Computed values

HgZnSSe (space group #10)
functional: DFT (r2SCAN)
ΔHf: -0.28 eV atom⁻¹

RhCo6Pt (space group #123)
functional: PBEsol+DMFT
calculated band-gap energy: 0.00 eV

Sn3Si5C8 (space group #156)
functional: rev-vdW-DF2
ρ_calc: 4.707 g/cm³
mean nearest-neighbour distance: 1.897 Å
unit-cell edge length a: 3.003 Å
c lattice constant: 26.77 Å
first-shell ⟨d⟩ at the Sn site: 2.307 Å

C10H12N2S4 (space group #2)
functional: rVV10
volume per atom: 11.0 Å³ per atom

HfZr3SnO10 (space group #160)
functional: SevenNet-0 (machine-learned potential)
volume per atom: 11.3 Å³ per atom

Pb3Mg2Se5 (space group #166), -1% biaxial strain in the (11-20) plane
functional: hybrid DFT (HSE06)
calculated smallest direct gap: 1.005 eV
elastic strain energy: 1.661 meV/atom
average in-plane normal stress (+ tensile, − compressive): -1.022 GPa

Ti2Ta2Nb2C3 (space group #12)
functional: optB86b-vdW
near-Fermi-level density of states (DOS, window half-width ≈ 0.2 eV): 0.582 states/eV per atom

Zr8Fe3Pt (space group #21)
functional: DFT (r2SCAN)
calculated band-gap energy: 0.00 eV